We ran DFT-r2SCAN on ZrCu2Cl6 (space group P-3) and found that its shear modulus is 6 GPa and its modulus of elasticity in tension is 16 GPa.
We ran r2SCAN+rVV10 on NiK2Rb2H4 (space group I4/mmm) and found that its ρ is 2.62 g/cm3, its energy relative to the most stable decomposition products is 132 meV per atom and its cohesive energy (E_coh) is 2.10 eV/atom.
When TlAgF3 (space group I4/mcm) is calculated with DFT-r2SCAN, the atomic volume is 16.5 Å³ per atom.
When LuCsF4 (space group P-3m1) is calculated with r2SCAN+rVV10, the atomic volume is 17.4 Å³ per atom.